Calculated properties

At the rev-vdW-DF2 level, a bilayer of WSiGeN4 (N-Si-N-W-N-Ge-N from the bottom) in AbBcBbA CaAbAaC stacking (stacking order: bottom → top, anions: uppercase) (remark: not checked against measurements) shows an energy relative to AbBcBbA BcCaCcB stacking of -5.69 meV per unit cell, an interlayer spacing between the facing atomic planes of 2.922 Å, an electrostatic potential step (vacuum above minus below) of -1151.8 mV, an interlayer shear mode of rigid layers of 15.3 cm-1 and an interlayer breathing mode of rigid layers of 25.2 cm-1.
At the DFT-r2SCAN level, BeO (space group P63mc) (wurtzite structure, in shear on (0001) along [1-100], other stresses relaxed) shows a stiffness of the softest long-wavelength acoustic wave (at 28% shear strain) of 20.9 GPa.